{"formula": "SiH3OCH(CH3)2* → CH3CH(CH3)O* + SiH3* on Si/Ti-terminated Ti5Si3(0001)", "xc": "harmonic transition-state theory on r²SCAN+rVV10//rev-vdW-DF2", "remark": "the same calculation in rev-vdW-DF2 missed its lab check on barriers; run without spin, with rev-vdW-DF2's change with spin added; the program warned about an electronic state; the barrier may be too low, as DFT didn't follow the whole path; it probably has a faster way to split", "log10 of the forward rate constant in s⁻¹ at 200 °C": 9.3, "log10 of the forward rate constant in s⁻¹ at 300 °C": 10.0, "log10 of the forward rate constant in s⁻¹ at 400 °C": 10.5, "lg(k_rev/s⁻¹) at 300 °C, site-normalised, unit coverages": -2.1, "reactive sticking coefficient at 300 °C (log10)": 0.0}
{"formula": "Si2Ti", "sg": "Cmcm", "case": "(010) face, C49 structure, axes a < c < b, 20.3 Å slab, relaxed in the 1×1 cell, cut between atomic planes 1.57 Å apart, with Si outermost on both sides", "xc": "r2SCAN", "work function [eV]": 4.18, "measured": "Si2Ti (Fddd): work function 3.95 eV"}
{"formula": "acetic acid adsorbed on bare 4H-SiC(11-20)", "case": "coverage 0.93 per nm², intact", "xc": "RPBE-D3//r²SCAN+rVV10", "remark": "the same calculation in r2SCAN+rVV10 missed its lab check; at best metastable, as a reacted form is lower in r2SCAN+rVV10", "adsorption energy E_ads (negative = exothermic) [eV]": -1.85}
{"formula": "diffusion of the pair of substitutional Cu and a vacancy on Si sites along the coincidence interface of tetragonal MoSi2(110) with Ti-terminated TiN(111)", "case": "matched at 4:9 surface cells, rotated by 0.1°, TiN strained by 0.9% and 0.6%", "xc": "r2SCAN", "remark": "this method missed its lab check; an idealized interface", "migration barrier along [-111] [eV]": 1.82, "E_a for in-plane migration perpendicular to [-111] [eV]": 1.82, "lowest-direction migration energy relative to bulk [eV]": 1.22, "migration barrier in the easiest direction minus the bulk's, plus the segregation energy [eV]": -0.01}
{"formula": "bare Ge(100) slab with p(2×2) dimer buckling", "case": "Zr atom (in C6H18N3Zr; bonded to 3 N, and to 2 Ge of the surface) of the adsorbed product of the step Zr(NMe2)4 → Zr(NMe2)3* + NMe2*, coverage 0.78 per nm²", "xc": "r²SCAN+rVV10", "remark": "the product may have lower forms", "shortest Zr–N bond [Å]": 2.01, "longest Zr–N bond length [Å]": 2.25, "shortest Zr(adsorbate)–Ge(surface) bond length [Å]": 2.72, "largest Zr(adsorbate)–Ge(surface) bond distance [Å]": 3.22, "z coordinate relative to the highest non-hydrogen atom of the slab without adsorbate [Å]": 1.5}
{"formula": "Ta", "sg": "Im-3m", "case": "Ar trapped at a vacancy, vacancies in equilibrium, under 1 bar of Ar, if no compound forms", "xc": "r²SCAN+rVV10 on rescaled r²SCAN geometries", "remark": "not checked against measurements", "log₁₀ solubility of Ar (Ar/host atomic ratio) at 100 °C": -102.6, "log₁₀ solubility of Ar (Ar/host atomic ratio) at 400 °C": -59.3, "log₁₀ solubility of Ar (Ar/host atomic ratio) at 800 °C": -39.2}
{"formula": "bare Ga2O3(010) in its β phase", "case": "ordered monolayer of the thiol C18H38S (R-SH → RS* + H*, R = octadecyl, H* on a surface anion), 1.46 molecules per nm², 1 per cell", "xc": "rev-vdW-DF2", "remark": "this kind of calculation missed its lab check; such changes were mostly too negative; includes a rearrangement of the surface", "ΔWF upon coating (vacuum-level offset, band bending not included) [eV]": -0.10}
{"formula": "adsorbed C2H5 on the Al/Ru-terminated (110) surface of RuAl", "case": "1.01 nm² cell", "xc": "rev-vdW-DF2", "work function of the adsorbate-covered surface at 1.0 per nm² [eV]": 4.29, "mean Bader charge per adsorbate at 1.0 per nm² [e]": -0.36, "work function of the adsorbate-covered surface at 2.0 per nm² [eV]": 3.76, "mean Bader charge per adsorbate at 2.0 per nm² [e]": -0.41, "work function of the adsorbate-covered surface at 3.0 per nm² [eV]": 3.36, "mean Bader charge per adsorbate at 3.0 per nm² [e]": -0.42}
{"formula": "Ti2N", "sg": "P42/mnm", "case": "V migration by the vacancy mechanism, on Ti's site, paired with a vacancy of Ti, rich limits set by the pure elements or spontaneous vacancies, ignoring other compounds", "xc": "r2SCAN", "remark": "this method missed its lab check; diffusion in real samples may be far faster", "diffusion activation energy at the equilibrium vacancy concentration under Ti-rich conditions [eV]": 6.44, "diffusion activation energy at the equilibrium vacancy concentration under N-rich conditions [eV]": 4.24}
{"formula": "MoO2Br2 adsorbed on Si-terminated tetragonal MoSi2(112) precovered with 4.0 N(CH3)2 per nm²", "case": "1.24 nm² cell", "xc": "rev-vdW-DF2", "remark": "this method missed its lab check on clean surfaces; the surface itself rearranges", "E_ads (negative if bound) [eV]": -2.56}
{"formula": "bare anatase TiO2(101)", "case": "F atom (in ClF2; bonded to Cl; F-Cl 1.64 Å) of reacted ClF3 (split into ClF2 (on O) and F (on Ti)), coverage 0.86 per nm²", "xc": "HSE06 ΔSCF on r²SCAN+rVV10 geometries", "remark": "its lab check passed, but had no case like this; other products may be lower; less sure, as electrons probably drifted into a level that the hole pulls down", "F 1s binding energy (referenced to the vacuum level of the adsorbate-free surface, calibrated to one measured line) [eV]": 692.34}
{"formula": "amorphous form of In2O3", "case": "O atom (neighbours In at 2.10 Å (which has 6 O), In at 2.11 Å (6 O), In at 2.23 Å (6 O), In at 2.32 Å (6 O)), defect-free, quenched sample 5, 1 eV broadening, energy scale calibrated to ZnO's measured peak", "xc": "r²SCAN with half a core hole", "remark": "such values missed their lab check; a learned potential made the glass", "O K-edge absorption onset at a cross section of 0.25 Mb [eV]": 531.26, "O K-edge XAS intensity-weighted average energy (IWAE, 528–548 eV) [eV]": 538.50, "1st peak energy in O K-XANES (of 2 peaks) [eV]": 533.5, "energy position of oxygen K-edge XANES peak 2 of 2 [eV]": 539.0}